First-principles data

elementary step Mo((CH3)3CN)(NH2)* → Mo(NH2)* + (CH3)3CN* over β-Mo2N(001) with mixed Mo/N termination / optB88-vdW//rev-vdW-DF2 (remark: the same calculation in rev-vdW-DF2 missed its lab check; the program warned about an electronic state) / activation energy from the adsorbed reactant 1.53 eV
aqueous [MoO2(C2H3O2)(OH)(H2O)2], distorted octahedral, singlet, ligand bound by 1 carboxyl O; ligand, in any protonation state: acetate / ωB97M-V/SMD//B3LYP-D4 with no outer waters / intrinsic atomic orbital (IAO) charge of the Mo atom 1.88 e / intrinsic atomic orbital charge on the acetate ligand -0.52 e / mean q_IAO per oxo ligand -0.59 e / sum of IAO atomic charges over the OH ligand -0.38 e / mean IAO charge of the aqua ligands 0.09 e / IAO charge on the most positive H 0.434 e
low-density a-InGaZnO4 (ρ = 5.24 g/cm³), O atom (bonded to 1 Ga and 3 Zn; 4.00 Å from the defect) at interstitial H (charge -1; as H on metal; nearest metals Ga at 1.6 Å, Ga at 1.8 Å, Ga at 2.6 Å, Zn at 2.7 Å and Zn at 3.4 Å) / LAK on r²SCAN geometries (remark: such values missed their lab check; a learned potential made the glass; usually not the lowest form at this charge) / ¹⁷O quadrupole coupling C_Q (eQV_zz/h) 2.28 MHz
dried amorphous SiO2 surface exposing strained Si sites (free OH density 1.4 nm⁻²), reaction PH2(tBu) → C4H10P* + H* (by P-H scission, with the H going to the surface's O, opening one of the surface's Si-O bonds; PH2(tBu) = (tert-butyl)phosphine), 1.45 nm² cell, gas at 10 Pa / transition-state theory on r²SCAN+rVV10 (remark: this method missed its lab check on sticking probabilities; one patch of a glass that a learned potential made; the product can fall back, so it assumes a further step that takes 1 s; the slab has a lower form) / lg(r_net / s⁻¹) per site, competing pathways excluded, T = 150 °C 0.7 / lg(r_net / s⁻¹) per site, competing pathways excluded, T = 250 °C -1.4 / lg(r_net / s⁻¹) per site, competing pathways excluded, T = 350 °C -3.3 / lg(r_net / s⁻¹) per site, competing pathways excluded, T = 450 °C -4.6
a-In–Ga–Zn–O with cation ratio In:Ga:Zn = 1:3:2, H that isn't a hydroxyl's at interstitial H (charge 0; with a neutral H atom or a hole on O) / HSE06 on r²SCAN geometries (remark: a learned potential made the glass; such forms are almost never the stable ones; most sites ionize in HSE06) / mean ¹H Fermi contact hyperfine coupling across 9 sites 970 MHz / ¹H hyperfine Fermi contact term (minimum over 9 sites) 367 MHz / A_iso(¹H) (maximum of 9 sites) 1254 MHz / 1σ width of the distribution of ¹H isotropic hyperfine couplings over 9 sites 261 MHz
a-InGaO (In:Ga = 1:5), O atom (bonded to 3 Ga; to 1 In and 3 Ga without the defect; 3.47 Å from the defect) at interstitial H (charge +1; as a hydroxyl; nearest metals Ga at 2.3 Å, Ga at 2.4 Å, Ga at 2.5 Å, Ga at 2.8 Å and Ga at 3.4 Å) / HSE06 on r²SCAN geometries (remark: such values missed their lab check; a learned potential made the glass; includes a lasting rearrangement of the glass; the sign means little, as η is near 1) / ¹⁷O quadrupole coupling C_Q (eQV_zz/h) 2.26 MHz
single iridium atom on the (211) face of molybdenum / transition-state theory on PBEsol with r²SCAN+rVV10's prefactor (remark: the same calculation in r2SCAN+rVV10 missed its lab check on barriers; the prefactor is assumed, and may be tenfold off) / exchange rate per path with a surface atom at 25 °C 2.8e-11 s⁻¹ / exchange rate per path with a surface atom at 100 °C 1.1e-06 s⁻¹ / exchange rate per path with a surface atom at 250 °C 0.18 s⁻¹ / exchange rate per path with a surface atom at 400 °C 140 s⁻¹
fragmentation of surface-bound Ni(CO)4 into surface-bound Ni(CO)3 and CO on NiAl(110) with Al/Ni termination and a pre-existing Ni adlayer of 22.4 atoms nm⁻², 0.94 nm² cell / harmonic transition-state theory on rev-vdW-DF2 (remark: this method missed its lab check on clean surfaces' barriers; may be too fast, as any rise to the separated fragments isn't counted) / log10 of the reaction probability per gas-surface collision at 300 °C 0.0